Formula, Case, Theory, Remark, Result
interstitial oxygen close to the interface of SiO2 with the (1-100) face of 4H-SiC, "located 0.1 Å inside the amorphous SiO2 layer from interface 2, coordinated by 1 C + 2 Si at charge +2 and by 2 Si at charge -2", r2SCAN, one site in one model; a metastable level in HSE06; its rebonding leaves an atom further out short of a bond; its depth differs with its charge; the same calculation in HSE06 missed its lab check, transition level above valence band of 4H-SiC (-1/-2) 1.68 eV
interstitial carbon close to the interface of Al2O3 with the (0001) face of 4H-SiC, "depth 1.7 Å in a-Al2O3 from interface 2 with the C face (000-1) of 4H-SiC, bonding 1Al+2O (charge 0) and 2Al+1O (charge -4)", TASK, one site in one model; includes a wider rearrangement of the stack; its rebonding leaves an atom further out short of a bond; involves a charge that breaks a bond of the interface's own; the defect moves or rebonds away from this site; not converged with the cell's size; the same calculation in HSE06 missed its lab check, transition level above valence band of 4H-SiC (0/-1) 0.35 eV; transition level above valence band of 4H-SiC (-1/-2) 0.80 eV